According to SCAN+rVV10, La4Co2Sn5 in C2/m, monoclinic (remark: doubtful: it includes the strain energy of another functional's geometry) has a ΔHf of -0.7 eV per atom.
According to r2SCAN+D3(BJ), Ti4AgAl5 in P4/mmm, tetragonal has a ΔHf of -0.4 eV per atom.
At the r2SCAN level, Nb2WCN2 in P-6m2, hexagonal shows a ΔHf of -0.7 eV per atom.
According to MACE-MPA-0+D3(BJ) (machine-learned potential), YBiO4 in C2/c, monoclinic has a ΔHf of -2.3 eV per atom.
According to PET-MAD-S 1.6 (machine-learned potential), Mg7ScRh2Ag6 in I4mm has a ΔHf of -0.4 eV per atom.
According to r2SCAN, Zr4Cu4AlGa3 in P-43m has a ΔHf of -0.4 eV per atom.
At the r2SCAN level, V8Pt in I4/mmm shows a ΔHf of -0.2 eV per atom.
According to HSE06, Ta5Mo in P-3m1 (remark: doubtful: it includes the strain energy of another functional's geometry) has a ΔHf of -0.1 eV per atom.
At the r2SCAN+SOC level, ZrCuGeAs in P4/nmm, tetragonal (remark: doubtful: it includes the strain energy of another functional's geometry) shows a ΔHf of -0.7 eV per atom.
At the r2SCAN level, Co3PdFe in Cmcm (remark: doubtful: it includes the strain energy of another functional's geometry) shows a ΔHf of 0.0 eV per atom.
According to PET-OMat-S (machine-learned potential), VRh in P2/m, monoclinic has a ΔHf of -0.4 eV per atom.
According to PET-OMat-S (machine-learned potential), RhNi3Si2 in Pmc21 has a ΔHf of -0.6 eV per atom.